Calculated properties

At the PBEsol level, LaCeCu₂Sn₂ in P6̄m2, no. 187 (remark: doubtful) shows a D(E) averaged from about 0.4 eV below to about 0.4 eV above EF of 2.006 states/eV per atom.
At the PBEsol level, ZrPd6Ga in Cmmm (P4/mmm order) (remark: doubtful: it relaxed to a cell whose proportions differ from the given one's by over 8%) shows a D(E) averaged from about 0.4 eV below to about 0.4 eV above EF of 0.451 states/eV per atom.
At the WC level, Rh₃Ni₃Ru₂Al₈ in P4/mmm, no. 123 shows a D(E) averaged from about 0.4 eV below to about 0.4 eV above EF of 0.352 states/eV per atom.
At the optB86b-vdW level, C42H24N16Se2 in P-1 shows a D(E) averaged from about 0.4 eV below to about 0.4 eV above EF of 0.070 states/eV per atom.
According to PBEsol, CoNi₂Cu₃Al₆ in Pm, no. 6 (+3% biaxial strain in the (001) plane) has a D(E) averaged from about 0.4 eV below to about 0.4 eV above EF of 0.337 states/eV per atom, a maximum site-projected spin moment of 0.000 μ_B, an energy difference ΔE with respect to the unstrained lattice of 14.48 meV atom⁻¹ and an average in-plane normal stress (+ tensile, − compressive) of 6.298 GPa.
At the HSE06 level, Ag3AuSb4Te4 in P1 (Cm order) shows a D(E) averaged from about 0.4 eV below to about 0.4 eV above EF of 0.230 states/eV per atom.
At the TASK level, ZrW₂AlC₂ in P6₃/mmc, no. 194 shows a D(E) averaged from about 0.4 eV below to about 0.4 eV above EF of 0.418 states/eV per atom.
At the MVS level, Nb2NiAl3 in P63/mmc (-2.4% biaxial strain in the (10-10) plane) shows a D(E) averaged from about 0.4 eV below to about 0.4 eV above EF of 0.444 states/eV per atom.
At the WC level, La₄CuO₇ in C2/m, no. 12 (+1.6% uniaxial strain along [100], other dimensions held) shows a D(E) averaged from about 0.4 eV below to about 0.4 eV above EF of 0.065 states/eV per atom.
At the LAK level, CrRhNi₂ in F222, no. 22 (+2.4% biaxial strain in the (001) plane, other dimensions held) shows a D(E) averaged from about 0.4 eV below to about 0.4 eV above EF of 0.987 states/eV per atom, a spin polarisation near the Fermi level of -29.68 % and a maximum site-projected spin moment of 3.187 μ_B.
According to PBEsol, delta-dinickel silicide (-1.5% biaxial strain in the (100) plane) has a D(E) averaged from about 0.4 eV below to about 0.4 eV above EF of 0.391 states/eV per atom and an average in-plane normal stress (+ tensile, − compressive) of -5.005 GPa.
At the PBEsol level, Ba2MnSe4 in Fmmm (-2% uniaxial strain along [100]) (remark: not the ground state; doubtful: the average over energy may be far from the value at the Fermi level itself, and can even change the other way) shows a D(E) averaged from about 0.4 eV below to about 0.4 eV above EF of 0.576 states/eV per atom.
At the r2SCAN level, HfGeSn2Se8 in P-1 (remark: doubtful: the average over energy may be far from the value at the Fermi level itself, and can even change the other way) shows a D(E) averaged from about 0.4 eV below to about 0.4 eV above EF of 0.368 states/eV per atom.
According to PBEsol+SOC, GdCo₂Ge₂ in I4/mmm, no. 139 (+4.5% shear strain between [001] and [100]) has a D(E) averaged from about 0.4 eV below to about 0.4 eV above EF of 0.756 states/eV per atom, a maximum site-projected spin moment of 6.772 μ_B and a largest single-atom μ_orb (magnitude) of 0.049 μ_B.
According to HSE06, Co₄Au in I4/m, no. 87 (spins alternating (001) planes) has a D(E) averaged from about 0.4 eV below to about 0.4 eV above EF of 0.354 states/eV per atom and a maximum site-projected spin moment of 1.839 μ_B.
According to r2SCAN, Cu₅AuAg₂In₆Sn₂ in Fmm2, no. 42 (-1.2% biaxial strain in the (010) plane) (remark: doubtful) has a D(E) averaged from about 0.4 eV below to about 0.4 eV above EF of 0.296 states/eV per atom and an energy difference ΔE with respect to the unstrained lattice of 2.012 meV atom⁻¹.
According to SOGGA, TiCr₂NbO₈ in C222, no. 21 has a D(E) averaged from about 0.4 eV below to about 0.4 eV above EF of 0.304 states/eV per atom, a spin polarisation near the Fermi level of 98.40 % and a maximum site-projected spin moment of 2.356 μ_B.
At the r2SCAN level, Hf3Fe in Pnma shows a D(E) averaged from about 0.4 eV below to about 0.4 eV above EF of 0.998 states/eV per atom and a relative energy vs. the Cmcm polymorph of 21.81 meV atom⁻¹.
At the HSE06 level, Ti₄CoAu₈Al₃ in P4/mmm, no. 123 (at 8 GPa) shows a D(E) averaged from about 0.4 eV below to about 0.4 eV above EF of 0.368 states/eV per atom, a spin polarisation near the Fermi level of 15.65 % and a maximum site-projected spin moment of 1.984 μ_B.
At the PBEsol level, Hf₆GaAs₂ in P3, no. 143 shows a D(E) averaged from about 0.4 eV below to about 0.4 eV above EF of 0.411 states/eV per atom.
At the r2SCAN level, Sc₈Au₆InSn in C2/m, no. 12 shows a D(E) averaged from about 0.4 eV below to about 0.4 eV above EF of 0.702 states/eV per atom.
At the rev-vdW-DF2 level, ZrW2MoSe3S5 in Pm shows a D(E) averaged from about 0.4 eV below to about 0.4 eV above EF of 0.314 states/eV per atom.
According to r2SCAN, MnAgCu₂ in R3̄m, no. 166 (at 10 GPa) has a D(E) averaged from about 0.4 eV below to about 0.4 eV above EF of 0.318 states/eV per atom and a maximum site-projected spin moment of 3.997 μ_B.
At the TM level, MnW₅ in Cmmm, no. 65 (spins ferromagnetic) shows a D(E) averaged from about 0.4 eV below to about 0.4 eV above EF of 0.711 states/eV per atom, a spin polarisation near the Fermi level of 38.86 % and a maximum site-projected spin moment of 1.896 μ_B.
At the PBEsol level, TaVSi6C8 in Pm (-1.5% uniaxial strain along [100]) shows a D(E) averaged from about 0.4 eV below to about 0.4 eV above EF of 0.242 states/eV per atom, a spin polarisation near the Fermi level of 1.49 %, a maximum site-projected spin moment of 0.447 μ_B, an energy difference ΔE with respect to the unstrained lattice of 3.204 meV atom⁻¹ and a uniaxial normal stress (compression negative) of -5.865 GPa.
At the PBEsol+SOC level, Fe3Co2Ni7 in C2 (+2% biaxial strain in the (001) plane) shows a D(E) averaged from about 0.4 eV below to about 0.4 eV above EF of 0.886 states/eV per atom, a maximum site-projected spin moment of 2.787 μ_B and a largest single-atom μ_orb (magnitude) of 0.065 μ_B.
At the HSE06 level, Li3MgRh4Zn4 in Cm shows a D(E) averaged from about 0.4 eV below to about 0.4 eV above EF of 0.260 states/eV per atom.
According to HSEsol, Cu4AlGa in Pmmm has a D(E) averaged from about 0.4 eV below to about 0.4 eV above EF of 0.186 states/eV per atom.
According to HSE06, Cu₃IrIn₈ in Pm3̄m, no. 221 (at 3 GPa) (remark: doubtful) has a D(E) averaged from about 0.4 eV below to about 0.4 eV above EF of 0.353 states/eV per atom.
At the r2SCAN+SOC level, V₃WTi₂C₆ in P3̄m1, no. 164 (on the lattice of Ta3WTi2C6) shows a D(E) averaged from about 0.4 eV below to about 0.4 eV above EF of 0.508 states/eV per atom.
According to r2SCAN+rVV10, MnSnSe₄ in P2/m, no. 10 (spins 90° spiral) has a D(E) averaged from about 0.4 eV below to about 0.4 eV above EF of 0.225 states/eV per atom and a maximum site-projected spin moment of 3.289 μ_B.
According to HSE06, ScBi₃Ru₂O₉ in C2/m, no. 12 has a D(E) averaged from about 0.4 eV below to about 0.4 eV above EF of 0.067 states/eV per atom, a spin polarisation near the Fermi level of -64.01 % and a maximum site-projected spin moment of 0.708 μ_B.